First-principles data

| Compound | Symmetry | experiment | Functional | Result |
|---|---|---|---|---|
| BaAlGe | P-6m2, no. 187 | - | r2SCAN | shear modulus 38 GPa; Young's modulus 90 GPa |
| orthorhombic Bi2Se3 | - | Bi2Se3 (R-3m): density = 7500 kg/m³, cohesive energy = 2.62 eV per atom (heats of formation) | r²SCAN+rVV10 | density 7.20 g/cm³; energy above competing phases 83 meV/atom; cohesive energy 3.00 eV/atom |